DFT results

1. rhombohedral Pt₂Se₃ (space group R3̄m): r2SCAN+rVV10 formation energy from the elements -0.41 eV atom⁻¹
2. tetragonal CaLaZn (space group I4mm): TM (remark: doubtful: it includes the strain energy of another functional's geometry) formation energy from the elements -0.11 eV atom⁻¹
3. tetragonal CoPt₂ (space group I4/mmm): PBEsol formation energy from the elements -0.09 eV atom⁻¹
4. monoclinic Hf₂TiIrO₈ (space group C2/m): r2SCAN formation energy from the elements -2.93 eV atom⁻¹
5. Nb4Zn3 (space group P6/mmm): PBEsol formation energy from the elements -0.13 eV atom⁻¹
6. Ti4RhCu (space group Cmmm): PBEsol formation energy from the elements -0.36 eV atom⁻¹
7. rhombohedral MgSc₂SnO₆ (space group R3): HSE06 (remark: doubtful: it includes the strain energy of another functional's geometry) formation energy from the elements -2.95 eV atom⁻¹
8. SrMgPd2Zn (space group I-4m2): HSE06 formation energy from the elements -0.66 eV atom⁻¹
9. Cu2CdTiSeS3 (space group P1): SevenNet-l3i5 (machine-learned potential) formation energy from the elements -0.66 eV atom⁻¹
10. monoclinic Ga₃Al₂P₄Sb (space group Cm): PBEsol formation energy from the elements -0.37 eV atom⁻¹
11. TiNi5As (space group P4/mmm): vdW-DF2 formation energy from the elements -0.30 eV atom⁻¹
12. monoclinic In₃AlP₂Sb₂ (space group Pm): HSE06 (remark: doubtful: it includes the strain energy of another functional's geometry) formation energy from the elements -0.23 eV atom⁻¹
13. VRuCoPt (space group Pmmm): HSE06 formation energy from the elements -0.18 eV atom⁻¹
14. BeCuGaSe3 (space group Cc): LDA (remark: doubtful: it includes the strain energy of another functional's geometry) formation energy from the elements -0.55 eV atom⁻¹
15. Lu5Se4P (space group I4/mmm): SevenNet-l3i5 (machine-learned potential) formation energy from the elements -1.64 eV atom⁻¹
16. trigonal Ba₂PbS₃ (space group P3̄m1), ordered, space group P3̄m1, 17% unlike pairs: LDA (remark: doubtful: it includes the strain energy of another functional's geometry) formation energy from the elements -1.65 eV atom⁻¹